Simulation summary

## KAgCa2Br6 (space group Cmc2_1, #36)
r2SCAN+rVV10 results
enthalpy of formation: -1.86 eV/atom

## Li8HgCd3Cl16 (space group P2/m)
r2SCAN+rVV10 results
enthalpy of formation: -1.70 eV/atom

## Na3YCl6 (space group R3, #146)
r2SCAN+rVV10 results
enthalpy of formation: -2.37 eV/atom

## KBrO3 (space group P2_13, #198)
r2SCAN results
enthalpy of formation: -0.65 eV/atom
experimental value: KBrO3 (R3m): formation enthalpy = -360.2 kJ/mol (298 K)